Simulation summary

PET-OMAD-S+D3(BJ) (machine-learned potential) gives BaSrZnWO6 (F-43m) (remark: doubtful: the cell and its end members may not have kept one structure) a mixing enthalpy with respect to Fm3̄m Sr₂ZnWO₆ and Fm3̄m Ba₂ZnWO₆ of 5.570 meV/atom.